Compound	Theory	Remark	ΔE_f (vs. CH₄(g), NH₃(g), H₂(g)) [eV]
CH3CH(CH3)NC(CH2)NCH(CH3)CH3 adsorbed on Si-terminated CoSi2(111)	rev-vdW-DF2	this method missed its lab check	5.79